interstitial C near the interface of SiO2 on the polar faces of 4H-SiC, 0.6 Å into the amorphous SiO2 from interface 2, the C face, (000-1), of 4H-SiC against SiO2, bonded to 1 C + 2 O at charge +2, bonded to 1 C + 1 H + 1 O + 1 Si at charge -2; r2SCAN (remark: one site in one model; shallow levels aren't counted; includes a wider rearrangement of the stack); most stable defect charge state at the valence-band edge of 4H-SiC 2 e; equilibrium defect charge with EF aligned to the bottom of the conduction band of 4H-SiC 0.00 e
O vacancy near the Al₂O₃/4H-SiC(0001) interface, 4H-SiC(0001)/a-Al₂O₃, Si face, interface 1, 4.8 Å into a-Al₂O₃, site coordinated by 4 Al; TASK (remark: one site in one model; shallow levels aren't counted; a lower structure may be missing); most stable defect charge state at the valence-band edge of 4H-SiC 2 e; equilibrium defect charge with EF aligned to the bottom of the conduction band of 4H-SiC 0.00 e